Calculated properties

- NbTiS$_4$ (Pmn2$_1$): DFT (PBEsol) density of states N(E) averaged over approximately E$_F$ ± 0.4 eV 0.443 states/eV per atom
- FeB-type HfSi (Pnma): SCAN density of states N(E) averaged over approximately E$_F$ ± 0.4 eV 0.248 states/eV per atom
- GaB$_5$N$_5$P (P3m1): DFT-LDA density of states N(E) averaged over approximately E$_F$ ± 0.4 eV 0.253 states/eV per atom
- TiTaO$_4$ (Pmn2$_1$): DFT (PBEsol) density of states N(E) averaged over approximately E$_F$ ± 0.4 eV 0.479 states/eV per atom, spin polarisation of the electronic states near the Fermi level 31.97 %, largest local magnetic moment (spin contribution) 0.289 μB